Computed values

[PBEsol ΔSCF on r²SCAN+rVV10 geometries] bare W(110), surface W atom (bonded to 10 W, and to C and O of the adsorbate; 0.1 Å above the adsorbate-free surface's top heavy atom) beside the adsorbed product of the step Cu(acac)2 → Cu(acac)* + acac*, coverage 0.88 per nm² (remark: its lab check passed, but had no case like this; the product may have lower forms): W 4f7/2 binding energy (referenced to the Fermi level, calibrated to one measured line) = 31.42 eV, W 4f7/2 CLS relative to the substrate component = 0.03 eV